Formula, Symmetry, System, Functional, Remark, Result
PtAl, P213, "free-standing 1.22 nm thick (100) film, 10 atomic layers, both faces Al/Pt-terminated and cut 0.92 Å above the next Al/Pt layer, with 4.2 O atoms/nm² adsorbed in an ordered layer on the top face, 300 K, current along the less conductive in-plane <100> axis", PBEsol on rescaled r²SCAN geometries, not checked against measurements, "width-normalised Sharvin conductance G_Sh/W 3.65 G₀/nm; area-specific ballistic conductance G_bal/A 0.233 ×10¹⁵ S/m²; ballistic conductance per area normalized to the bulk value 1.11; relative conductivity σ/σ_bulk (constant-τ approximation, same τ for both) 0.873; G_bal/G_bal,clean along the same crystal direction 0.731"
single-atom Ni adsorbate on the S face of unsupported Janus 2H MoSSe monolayer, -, -, hybrid DFT (HSE06), -, "stable charge state, max. 1 e; most negative thermodynamically stable charge 0.00 e"
c-Si, -, "Te–S complex (Te_{Si}–S_{Si}), net spin 1 μB at charge +1 and 0 μB at charge 0", DFT (r2SCAN), depends on the cell's size; this method missed its lab check, (+/0) donor level above the valence band 0.71 eV; (+/0) donor level below the conduction band 0.06 eV
SiO2/Si0.75Ge0.25(001) stack with the Si0.75Ge0.25 coherently strained to silicon, -, "O atom (bonded to 2 Si at 1.62 to 1.65 Å with an angle of 132°; 3.1 Å from the defect's centre; 1.5 Å into the amorphous SiO2 from the interface) at a Si dangling bond (backed by two Si and one Ge, a centre of the Pb family) (charge 0; spin moment 1 μB; 0.9 Å into the Si0.75Ge0.25 from the interface) in a stack", HSE06 ΔSCF, atoms' shifts narrowly missed their lab check; one small model of the interface; the alloy is an ordered stand-in; the mean of any spin-split line, ΔE_B(O 1s) referenced to the average line position inside the a-SiO2 layer without the defect -0.84 eV
diffusion of S along the Σ9 (221)[1-10] symmetric tilt grain boundary of fcc Rh, -, -, RPBE, the same calculation in r2SCAN missed its lab check, "segregation energy, E_seg, with respect to the most stable bulk site in Rh (negative for attraction) -1.48 eV"
a 4-atom Nb cluster on Ir(111), -, unreacted with the surface, DFT (PBEsol), the same calculation in r2SCAN+rVV10 missed its lab check, energy of the non-flat (heaped or upright) geometry referenced to the flat-lying geometry 1.30 eV
Ru at the coherent interface of Ir(111) with Ru(0001), -, "one solute atom per 0.77 nm², matched at 1:1 surface cells, rotated by 0°, Ru strained by 0.5% and 0.5%", DFT (r2SCAN), "not checked against measurements; an idealized interface, with no sites tried inside the Ru", "ΔE_seg for the most stable segregation site, bulk Ir substitutional reference (negative = attractive) 0.05 eV"
SiO2(101) surface (α-cristobalite) bearing 4.9 OH/nm² as single silanols, -, "reaction O-Ni(C5H5)* + NH3 → O-Ni(NH2)* + CpH (co-reactant's ligand exchange; following O-H* + NiCp2 → O-Ni(C5H5)* + CpH; the grafted Ni is bonded to one O of the surface), 1.63 nm² cell", transition-state theory on r²SCAN+rVV10, this method missed its lab check on barriers; the products lie above the transition state, log10 of the rate in s⁻¹ per unoccupied site for gas-phase reactant at 1 Torr crossing the barrier at 200 °C -8.6; log10 of the rate in s⁻¹ per unoccupied site for gas-phase reactant at 1 Torr crossing the barrier at 300 °C -6.7; log10 of the rate in s⁻¹ per unoccupied site for gas-phase reactant at 1 Torr crossing the barrier at 400 °C -5.4; log10 of the rate coefficient in s⁻¹ for crossing the barrier out of the adsorbed state at 100 °C -13.4; log10 of the rate coefficient in s⁻¹ for crossing the barrier out of the adsorbed state at 200 °C -7.9; log10 of the rate coefficient in s⁻¹ for crossing the barrier out of the adsorbed state at 300 °C -4.3
a-Ga-Zn-O (cation ratio Ga:Zn = 1:2), -, "Ga atom (neighbours O at 1.83, 1.89 and 1.93 Å; nearest metal Zn at 2.74 Å; 2.14 Å from the defect) with the most spin in its sphere at an O vacancy holding one H (charge 0; as H on metal; the missing O was bonded to 2 Ga and 1 Zn; nearest metals Zn at 1.7 Å, Ga at 2.1 Å, Ga at 2.1 Å, Ga at 3.4 Å and Zn at 3.4 Å)", LAK on r²SCAN geometries, a learned potential made the glass; it may ionize in a larger cell; this form is never the stable one in HSE06, site-projected s spin magnetisation (PAW sphere) 0.169 electrons; p-orbital spin population in the atom's PAW sphere 0.117 electrons; d-projected spin population within the atomic PAW sphere -0.001 electrons
non-crystalline In–Ga–Zn oxide with [In]:[Ga]:[Zn] = 2:1:3, -, "In atom (bonded to 6 O at 2.10 to 2.30 Å), defect-free, quenched sample 3", HSE06 on r²SCAN geometries, "such values missed their lab check, which had only other elements; a learned potential made the glass", indium-115 quadrupolar coupling C_Q -150 MHz
a-Ga-Zn-O (cation ratio Ga:Zn = 5:1), -, "O atom (bonded to 2 Ga and 2 Zn; 3.95 Å from the defect) at interstitial H (charge -1; as a hydroxyl; nearest metals Ga at 2.3 Å, Zn at 2.4 Å, Ga at 2.6 Å, Ga at 3.1 Å and Zn at 3.2 Å)", HSE06 on r²SCAN geometries, such values missed their lab check; a learned potential made the glass; metals trap two of the electrons, ¹⁷O NMR quadrupolar coupling parameter C_Q -3.55 MHz
F⁻-induced Si–O bond scission in the SiO2 model cluster Si(OH)2F-OSiH3 in water, -, "4 further explicit waters, etchant at 1 mol/L, associative path", LC-ωPBE-D3(BJ)/SMD//B3LYP-D4, this method missed its lab check, "overall free-energy barrier ΔG‡ (25 °C, largest climb from the reactants or any earlier minimum) 68.9 kJ/mol; common logarithm of the transition-state theory (TST) rate per bond per second in 1 molar etchant at 25 °C 0.7"
gas-phase dissociation NbF4(NEtMe) → NbF3(NEtMe) + F, -, -, r²SCAN-D4//ωB97X-D3(BJ), not checked against measurements, D_0 5.49 eV
O vacancy near the interface of ZrO2/SiO2 on the (001) surface of Si, -, "4.7 Å into the amorphous ZrO2 from interface 3, the second interface of SiO2 with ZrO2, at a site bonded to 3 Zr", TASK, one site in one model; shallow levels aren't counted; the defect moves or rebonds away from this site; a lower structure may be missing, thermodynamically stable charge state across the entire band gap of Si 2 e
vanadium-doped R3m InGaZnO4 with a dopant concentration of 1.4×10²¹ cm⁻³ (11.1% of the zinc sites), -, "crystal with Ga and Zn in separate layers, periodic array of neutral dopants, at the undoped r2SCAN lattice, no spin-orbit coupling", TASK on r²SCAN geometries, not checked against measurements, spectral weight of the unfolded band at the Fermi surface 78 %; V band character at E_F 13 %; replaced-atom character of the undoped band at the Fermi surface 0.8 %
cubic Y2O3, Ia-3, "Si–N complex (Si_{Y}–N_{O}), charge +2, on the Y site with 6 O at 2.25 to 2.33 Å, atom: Y with 5 O at 2.17 to 2.27 Å and 1 N at 2.41 Å, 2.4 Å from the defect", r²SCAN ΔSCF, "such values missed their lab check, which had only other elements", Y 3d BE shift referenced to the same crystallographic site in the pristine host 0.44 eV; Y 3d core-level binding energy shift relative to the average over Y sites in the perfect crystal 0.42 eV; initial-state Y 3d binding-energy shift with respect to the corresponding site in the pristine crystal 0.47 eV; screening contribution to the Y 3d binding-energy shift with respect to the corresponding site in the pristine crystal -0.03 eV
LiF(100), -, "ligand transfer F* + SiCl4 → Cl* + SiFCl3, which hands Cl to a top Li atom (originally bonded to 5 F), 1.18 nm² cell", transition-state theory on ωB97M-V//r²SCAN+rVV10, r2SCAN+rVV10 missed its lab check on barriers; a higher saddle may lie on the way; a lower path may exist; the saddle covers only a later part of the step, "base-10 logarithm of the forward rate per unoccupied site in s⁻¹, from the gas at 1 Torr, 150 °C -6.7; base-10 logarithm of the forward rate per unoccupied site in s⁻¹, from the gas at 1 Torr, 250 °C -5.2; base-10 logarithm of the forward rate per unoccupied site in s⁻¹, from the gas at 1 Torr, 350 °C -4.1; log10 of the unimolecular rate constant in s⁻¹ at 150 °C, adsorbed state to transition state 0.0; log10 of the unimolecular rate constant in s⁻¹ at 250 °C, adsorbed state to transition state 2.3; log10 of the unimolecular rate constant in s⁻¹ at 350 °C, adsorbed state to transition state 3.8"
bare β-Ga2O3(010), -, "ordered monolayer of the alcohol C12H26O (R-OH → RO* + H*, R = dodecyl, H* on a surface anion)", BEEF-vdW on rev-vdW-DF2 geometries, "this kind of calculation missed its lab check; at one density or more, includes a rearrangement of the surface", "coverage Γ of lowest E per molecule (tested at 1.46, 2.91 and 4.37) 1.46 molecules/nm²"
amorphous In-Zn oxide (In:Zn = 2:1), -, "Zn atom (bonded to 4 O at 1.90 to 2.09 Å) (the higher in coupling of 2 such), defect-free, quenched sample 7", HSE06 on r²SCAN geometries, such values missed their lab check; a learned potential made the glass, C_Q (e²qQ/h) of ⁶⁷Zn -21.8 MHz
cleavage of adsorbed SiH2Cl2 to adsorbed SiHCl2 plus adsorbed H on Ni-terminated δ-Ni2Si(100) (b < a < c) precovered to 22.9 Ni per nm², -, 1.05 nm² cell, harmonic transition-state theory on r²SCAN+rVV10//rev-vdW-DF2, the same calculation in rev-vdW-DF2 missed its lab check on clean surfaces' barriers; may include the slab's own magnetism; an adsorbed state may be short-lived; it may split as it lands; the saddle is mainly another motion than the bond's breaking, lg(k_fwd/s⁻¹) at 200 °C 11.9; lg(k_fwd/s⁻¹) at 300 °C 11.9; lg(k_fwd/s⁻¹) at 400 °C 12.0
Re interstitial within a freestanding 2H-WSe2 monolayer, -, -, rev-vdW-DF2, the same atoms are lower as another defect; not checked against measurements, formation energy in the 0 charge state from hcp Re 5.91 eV
gas-phase ion-pair formation e⁻ + TeCl(SMe) → TeCl⁻ + SMe⁺ (rearranged) + e⁻, -, -, CCSD(T)//ωB97X-D3(BJ), not checked against measurements, thermochemical onset at 0 K 7.74 eV
hexagonal Ti2AlC, P63/mmc, "MAX-phase structure, in shear on (10-10) along [-12-10], other stresses relaxed", RPBE, not checked against measurements, engineering shear strain at peak shear stress 21 %
a-In-Ga-O (cation ratio In:Ga = 1:5), -, "O atom (bonded to 3 Ga; 2.69 Å from the defect) at an O vacancy holding one H (charge -1; as H on metal; the missing O was bonded to 1 In and 2 Ga; nearest metals Ga at 1.4 Å, Ga at 1.6 Å, In at 2.4 Å, Ga at 2.9 Å and Ga at 3.4 Å)", HSE06 on r²SCAN geometries, "such values missed their lab check; a learned potential made the glass; metals trap two of the electrons, and in HSE06 such forms are almost never as stable as charge +1", ¹⁷O NMR quadrupolar coupling parameter C_Q 5.90 MHz